DFT results

* MgRh2Zn2 (space group P4/mbm), (100) surface, 3.4 Å thin film: r²SCAN+SOC density of states within about 0.2 eV of the Fermi level 0.473 states/eV per atom
* HfZr2MoC4 (space group R3m), (11-20) surface, 4.8 Å thin film: r²SCAN+SOC (remark: doubtful) density of states within about 0.2 eV of the Fermi level 0.453 states/eV per atom
* Cs2TlMnCl6 (space group Fm-3m), (110) surface, 14.9 Å thin film: LDA density of states within about 0.2 eV of the Fermi level 0.194 states/eV per atom, spin polarisation near the Fermi level 100 %, largest spin moment on one atom 4.128 μB
* TaSn2 (space group P6_422), (0001) surface, 14.8 Å thin film: r2SCAN density of states within about 0.2 eV of the Fermi level 0.751 states/eV per atom